First-principles data

When AgInO4Zn2 (I-42m, No. 121) (-3% uniaxial deformation along [110], cell otherwise fixed) is calculated with DFT-PBEsol, the lowest ω_opt(Γ) (< 0 if imaginary) is 20.66 cm⁻¹.
When CoIr2Ta (I-4m2, No. 119) is calculated with PET-OMat-S (machine-learned potential), the lowest ω_opt(Γ) (< 0 if imaginary) is 104.0 cm⁻¹.
We ran DFT-HSE06 on ordered Rb0.5Na0.5Mg0.25Zn0.75As (Fmm2, No. 42) (at 1.5 GPa) and found that its lowest ω_opt(Γ) (< 0 if imaginary) is 74.73 cm⁻¹.
We ran DFT-r2SCAN on ILaNa2O6 (R-3, No. 148) (ε_biax = +2% in the (11-20) plane, all other strains zero) and found that its lowest ω_opt(Γ) (< 0 if imaginary) is 90.85 cm⁻¹, its average electronic part of the relative permittivity is 3.390 and its orientationally averaged refractive index in the long-wavelength limit is 1.841.
We ran SG4 on PdSe2 (Pa-3) (at 16 GPa) and found that its lowest ω_opt(Γ) (< 0 if imaginary) is 42.92 cm⁻¹.
When ordered CaCu2Te1.5Se0.5 (Cm, No. 8) (at 1.5 GPa) is calculated with DFT-PBEsol, the lowest ω_opt(Γ) (< 0 if imaginary) is 38.78 cm⁻¹.
We ran optPBE-vdW on CuMgSc (I4mm, No. 107) and found that its lowest ω_opt(Γ) (< 0 if imaginary) is 168.2 cm⁻¹.
We ran DFT-r2SCAN on post-perovskite CaO3Sn (under uniaxial strain of +2% in the [100] direction) and found that its lowest ω_opt(Γ) (< 0 if imaginary) is 88.06 cm⁻¹, its average electronic part of the relative permittivity is 3.962 and its orientationally averaged refractive index in the long-wavelength limit is 1.990.
When CTe2 (Pa-3) is calculated with rVV10, the lowest ω_opt(Γ) (< 0 if imaginary) is 18.33 cm⁻¹.
When ordered In1.5Al0.5AsBi (P3m1, No. 156) is calculated with DFT-PBEsol, the lowest ω_opt(Γ) (< 0 if imaginary) is 16.03 cm⁻¹.
We ran DFT-r2SCAN on rock-salt OSr (under uniaxial strain of +0.75% in the [001] direction) and found that its lowest ω_opt(Γ) (< 0 if imaginary) is 199.4 cm⁻¹.
We ran DFT-PBEsol on O7Sc2Sr3 (I4/mmm, No. 139) and found that its lowest ω_opt(Γ) (< 0 if imaginary) is 49.95 cm⁻¹.